Calculated properties

Calculations on Zr2VFe3 [R-3m] (at 12 GPa) with DFT-r2SCAN (remark: doubtful) yield a V/N of 14 Å3/atom.
With SevenNet-0 (machine-learned potential), we obtain for LaYPd2 [Amm2] a V/N of 24 Å3/atom.
With PET-OMat-S (machine-learned potential), we obtain for orthorhombic Ba₂MnCo₃Sb₄ [#21] a V/N of 23 Å3/atom.
Calculations on tetragonal Mg₅PdSn [#123] with rev-vdW-DF2 yield a V/N of 22 Å3/atom.